When interstitial Cl in amorphous InGaZnO4 of low density (5.53 g/cm³) (Fermi level at the conduction band minimum, against ½Cl2) is calculated with DFT (r2SCAN) (remark: a learned potential made the glass; not checked against measurements), the standard deviation of the defect formation energy across sites (q = -1) is 0.35 eV.